Mn3SiS2F6 [C2] by r2SCAN+U and HSE06 (remark: signs depend on the cell's orientation) → piezoelectric coefficient d34 -5.5 pC/N, piezoelectric coefficient d36 4.3 pC/N
Cu2(AsO4)Cl [P21/m], at 600 K by r²SCAN → phonon frequency below which 50% of the heat is carried for a grain size of 100 nm 58 cm-1, phonon frequency below which 90% of the heat is carried for a grain size of 100 nm 220 cm-1
ζ-V2O5 [C2/m, monoclinic], p-type conduction by HSE06 + spin-orbit coupling (remark: The holes are so heavy that they may hop rather than move in bands, which the calculation assumes) → peak relaxation-time-normalized power factor at 300 K 6.6 ×10¹⁰ W/(m K² s), peak relaxation-time-normalized power factor at 600 K 8.5 ×10¹⁰ W/(m K² s), peak relaxation-time-normalized power factor at 900 K 11 ×10¹⁰ W/(m K² s)
Li4SrN2 [I4_1/amd, tetragonal] by r2SCAN + spin-orbit coupling (remark: The undoped crystal's own electrons and holes change the coefficient by 10 μV/K or more up to 10¹⁸ per cm³ at 900 K, and the second set's often at heavier doping and lower temperature too. Those values hang on the gap, and on giving electrons and holes the same relaxation time. r2SCAN usually makes a gap too narrow. HSE06 gives these bands a gap of 1.83 eV) → undoped conductivity σ divided by scattering time τ at 900 K 0.0039 ×10¹⁸ per Ω m s